Computed values

* titanium orthosilicate in #65: DFT-PBE formation energy -2.8 eV per atom
* HfMo$_2$CN$_2$ in #164: MACE-MPA-0 (machine-learned potential) formation energy -0.7 eV per atom
* dinickel silicide in #225: MACE-MPA-0 (machine-learned potential) formation energy -0.4 eV per atom [observed: Ni2Si (Pnma): formation enthalpy -132 kJ/mol]
* LiBiTi$_2$O$_6$ in #123: SevenNet-0 (machine-learned potential) formation energy -2.4 eV per atom
* WMo7N8 in Cm: MACE-MPA-0 (machine-learned potential) (remark: doubtful) formation energy -0.4 eV per atom
* Fe3PtNi2 in C2/m: DFT-PBE formation energy -0.1 eV per atom
* Sn$_2$SeO$_3$ in #166: SevenNet-l3i5 (machine-learned potential) formation energy -1.1 eV per atom
* 10H-carborundum in #156: DFT (r2SCAN) formation energy -0.4 eV per atom [observed: SiC (cubic, beta, F-43m): formation enthalpy -65.3 kJ/mol, or -0.338 eV/atom (298.15 K)]
* Y2Sc2GaN5 in I4/mmm: PET-OMAD-S (machine-learned potential) formation energy -1.5 eV per atom
* GaAlNSb in #26: MACE-MPA-0 (machine-learned potential) (remark: doubtful: it relaxed to a cell whose proportions differ from the given one's by over 8%) formation energy -0.3 eV per atom
* ZnSiN2 in P-6m2: PET-OMat-S (machine-learned potential) (remark: doubtful: it includes the strain energy of another functional's geometry) formation energy 0.4 eV per atom
* HfSiC$_2$ in #186: PBE+SOC formation energy -0.1 eV per atom
* As2Sb2SeTe5 in R3m: PBE+D3(BJ) formation energy -0.1 eV per atom
* MgZnO2 in P3m1: r2SCAN+rVV10 (remark: doubtful: it includes the strain energy of another functional's geometry) formation energy -2.3 eV per atom
* ordered CuCl$_{0.75}$Br$_{0.25}$ in #156: DFT-PBEsol formation energy -0.4 eV per atom
* LaScBi2O6 in R3: r2SCAN+rVV10 (remark: doubtful: it includes the strain energy of another functional's geometry) formation energy -2.6 eV per atom